First-principles data

According to r2SCAN shifted to the HSE06 gap, monoclinic YbO2 [C2/m] has a refractive index n_b at 589 nm of 1.90, an index of refraction at 589 nm for light polarized 34° from the c-axis of 1.94 and a refractive index at 589 nm for light polarized at 26° to a of 2.03.
According to r2SCAN+rVV10 shifted to the HSE06 gap, Ca3SnSe4 [P4/mmm] has a n_o(589 nm) of 3.75 and a refractive index along the c axis at 589 nm of 2.90.
At the r2SCAN+U shifted to the HSE06 gap level, monoclinic MgVSi2O6 [C2/c] shows a refractive index at 589 nm for light polarized at 9° to a of 1.70, a refractive index n_b at 589 nm of 1.71 and a refractive index at 589 nm approximately along c* of 1.72.
According to r2SCAN shifted to the HSE06 gap, tetragonal CsZn4P3 [P4/mmm] has a n_o(589 nm) of 3.32 and a refractive index along the c axis at 589 nm of 3.18.
At the r2SCAN+rVV10 shifted to the HSE06 gap level, orthorhombic SnGe3Se4 [Pmn21] shows a refractive index n_a at 589 nm of 3.01, a refractive index n_b at 589 nm of 2.95 and a refractive index along the c axis at 589 nm of 4.28.
At the r2SCAN shifted to the HSE06 gap level, Na4ReO5 [P-1] shows an index of refraction at 589 nm for light polarized 36° from the c-axis of 1.20, an index of refraction at 14° to the b-axis for a wavelength of 589 nm of 1.84 and a refractive index at 589 nm for light polarized at 26° to a of 1.93.
At the r2SCAN+U shifted to the HSE06 gap level, monoclinic ZnFeGe2O6 [C2/c] shows an index of refraction at 589 nm for light polarized 39° from the c-axis of 1.95, a refractive index n_b at 589 nm of 1.95 and a refractive index at 589 nm for light polarized at 51° to a of 1.99.
According to r2SCAN shifted to the HSE06 gap+SOC, monoclinic BaBi2F8 [C2/m] has an index of refraction at 589 nm for light polarized 50° from the c-axis of 1.79, a refractive index n_b at 589 nm of 1.81 and a refractive index at 589 nm for light polarized at 40° to a of 1.81.
At the r2SCAN+U shifted to the HSE06 gap level, monoclinic Mn2P5O16 [P2/c] shows an index of refraction at 589 nm for light polarized 12° from the c-axis of 1.36, a refractive index at 589 nm for light polarized at 12° to a of 1.85 and a refractive index n_b at 589 nm of 1.85.
According to r2SCAN+U shifted to the HSE06 gap, triclinic K2Fe(SeO4)2·2H2O [P-1] has an index of refraction at 589 nm for light polarized 15° from the c-axis of 1.65, an index of refraction at 35° to the b-axis for a wavelength of 589 nm of 1.69 and a refractive index at 589 nm for light polarized at 38° to a of 1.70.
According to r2SCAN+rVV10 shifted to the HSE06 gap, SrCaSn2S4 [P2/m] has a refractive index at 589 nm approximately along c* of 3.06, a refractive index n_b at 589 nm of 3.09 and a refractive index at 589 nm for light polarized at 3° to a of 3.10.
According to r2SCAN+rVV10 shifted to the HSE06 gap, Ta3TeI7 [P63mc] has a n_o(589 nm) of 3.06 and a refractive index along the c axis at 589 nm of 2.81.
At the r2SCAN+rVV10 shifted to the HSE06 gap level, C7H7BO3 [Cc] shows an index of refraction at 589 nm for light polarized 17° from the c-axis of 1.54, a refractive index at 589 nm for light polarized at 12° to a of 1.91 and a refractive index n_b at 589 nm of 2.14.
According to r2SCAN+U shifted to the HSE06 gap, orthorhombic Sr3AcFe2O8 [Amm2] has a refractive index n_a at 589 nm of 1.55, a refractive index n_b at 589 nm of 1.65 and a refractive index along the c axis at 589 nm of 2.59.
At the r2SCAN shifted to the HSE06 gap level, monoclinic Ba2O(SO4) [C2/m] shows a refractive index at 589 nm nearly normal to the bc plane of 1.71, a refractive index n_b at 589 nm of 1.73 and an index of refraction at 589 nm for light polarized 5° from the c-axis of 1.75.
According to r2SCAN shifted to the HSE06 gap, monoclinic Fr2Na2IrO4 [C2/m] has an index of refraction at 589 nm for light polarized 33° from the c-axis of 2.06, an index of refraction at 35° to the b-axis for a wavelength of 589 nm of 2.15 and a refractive index at 589 nm for light polarized at 10° to a of 2.22.
At the r2SCAN shifted to the HSE06 gap level, orthorhombic Ac2BrF5 [Immm] shows a refractive index n_a at 589 nm of 1.69, a refractive index n_b at 589 nm of 1.64 and a refractive index along the c axis at 589 nm of 1.70.
At the r2SCAN+rVV10 shifted to the HSE06 gap level, monoclinic K2PuS3 [C2/m] shows a refractive index at 589 nm approximately along c* of 2.24, a refractive index n_b at 589 nm of 2.85 and a refractive index at 589 nm for light polarized at 10° to a of 2.81.
According to r2SCAN+rVV10 shifted to the HSE06 gap, (C4H6O2N2)(C4H4O4) [P-1] has a refractive index at 589 nm for light polarized at 59° to a of 1.48, an index of refraction at 589 nm for light polarized 17° from the c-axis of 1.69 and an index of refraction at 27° to the b-axis for a wavelength of 589 nm of 1.92.
At the r2SCAN+rVV10 shifted to the HSE06 gap level, monoclinic Ba2LaInSe4 [P2/m] shows a refractive index at 589 nm nearly normal to the bc plane of 2.85, a refractive index n_b at 589 nm of 2.88 and an index of refraction at 589 nm for light polarized 3° from the c-axis of 3.14.
According to r2SCAN+U shifted to the HSE06 gap, PbCo2(AsO4)2 [R-3] has a n_o(589 nm) of 2.08 and a refractive index along the c axis at 589 nm of 2.05.
At the r2SCAN+rVV10 shifted to the HSE06 gap level, monoclinic ZrSeS2 [P21/m] shows a refractive index along c* at a wavelength of 589 nm of 2.91, a refractive index n_b at 589 nm of 3.21 and a refractive index n_a at 589 nm of 3.21.
At the r2SCAN+rVV10 shifted to the HSE06 gap level, rhombohedral NaScTe2 [R-3m] shows a n_o(589 nm) of 3.70 and a refractive index along the c axis at 589 nm of 2.86.
According to r2SCAN+rVV10 shifted to the HSE06 gap, Cs2Sn2ICl5 [Amm2] has a refractive index n_a at 589 nm of 2.41, a refractive index n_b at 589 nm of 2.83 and a refractive index along the c axis at 589 nm of 2.21.